Computed values

Formula; Symmetry; Method; Result
orthorhombic BaCu3InS4; Ama2; r2SCAN meta-GGA; "number of 5p electrons per barium atom in filled states 6.0; Ba 5p-band center vs. VBM (occupied states) -13.02 eV; number of 3d electrons per copper atom in filled states 9.8; Cu 3d-band center vs. VBM (occupied states) -1.97 eV; number of 5s electrons per indium atom in filled states 1.0; In 5s-band center vs. VBM (occupied states) -7.29 eV"
monoclinic Ni3Bi2S2; C2/m; r2SCAN meta-GGA; "number of 3d electrons per nickel atom in filled states 8.8; band center ε_3d − EF of occupied Ni states -2.28 eV; number of 6s electrons per bismuth atom in filled states 1.9; band center ε_6s − EF of occupied Bi states -11.46 eV; number of 6p electrons per bismuth atom in filled states 3.1; band center ε_6p − EF of occupied Bi states -3.74 eV"
Sr2SnBi4; P-4m2; r²SCAN+rVV10; "number of 5s electrons per tin atom in filled states 1.5; band center ε_5s − EF of occupied Sn states -7.74 eV; number of 5p electrons per tin atom in filled states 2.6; number of 6s electrons per bismuth atom in filled states 1.8; band center ε_6s − EF of occupied Bi states -10.74 eV; number of 6p electrons per bismuth atom in filled states 3.7"
CeIn2GaBr6; P21/c; r²SCAN+U; "number of 4s electrons per gallium atom in filled states 1.9; Ga 4s-band center vs. VBM (occupied states) -3.27 eV; number of 4p electrons per gallium atom in filled states 0.9; number of 4p electrons per bromine atom in filled states 5.3; Br 4p-band center vs. VBM (occupied states) -2.39 eV"
CeTiGe; I4/mmm; r2SCAN meta-GGA; "number of 5d electrons per cerium atom in filled states 2.3; band center ε_5d − EF of occupied Ce states -1.78 eV; number of 4f electrons per cerium atom in filled states 1.1; band center ε_4f − EF of occupied Ce states -0.39 eV; number of 3d electrons per titanium atom in filled states 2.8; band center ε_3d − EF of occupied Ti states -1.38 eV"
tetragonal La4CoIn3; P4/mmm; r2SCAN meta-GGA; "number of 5d electrons per lanthanum atom in filled states 2.2; band center ε_5d − EF of occupied La states -1.72 eV; number of 4f electrons per lanthanum atom in filled states 0.2; band center ε_4f − EF of occupied La states -1.04 eV; number of 3d electrons per cobalt atom in filled states 7.7; band center ε_3d − EF of occupied Co states -2.03 eV"
triclinic C13H12Br2N2Zn; P-1; r²SCAN+rVV10; "number of 2p electrons per nitrogen atom in filled states 3.6; N 2p-band center vs. VBM (occupied states) -5.23 eV; number of 1s electrons per hydrogen atom in filled states 0.7; H 1s-band center vs. VBM (occupied states) -5.66 eV; number of 3d electrons per zinc atom in filled states 10; Zn 3d-band center vs. VBM (occupied states) -5.67 eV"
tetragonal La2SnSb4; P-4m2; r²SCAN+rVV10; "number of 5p electrons per tin atom in filled states 2.3; number of 5s electrons per antimony atom in filled states 1.6; band center ε_5s − EF of occupied Sb states -9.34 eV; number of 5p electrons per antimony atom in filled states 3.4; band center ε_5p − EF of occupied Sb states -2.67 eV"